* bare Ru(0001) slab, bis(N,N'-diisopropylacetamidinato)cobalt adsorbed, 1.57 nm² cell: r2SCAN+rVV10 (remark: the adsorbed molecule has a nearly broken bond) shortest distance from the molecule's Co to the surface's Ru 2.50 Å, shortest distance from the molecule's N to the surface's Ru 2.10 Å, shortest distance from the molecule's C to the surface's Ru 2.16 Å, elongation of the molecule's most stretched Co-N bond on adsorption 66 %, net Bader charge of the adsorbed molecule -0.77 e